Computed values

Crystal & Space group & Method & Band centre from the valence band top (filled shells, Sb 5s) [eV] & Electrons per atom (filled shells, Sb 5p) & Band centre from the valence band top (filled shells, Sb 5p) [eV] \\
\hline
orthorhombic barium indium antimonide Ba5In2Sb6 & Pbam & r2SCAN+rVV10 & -8.74 & 4.3 & -1.74 \\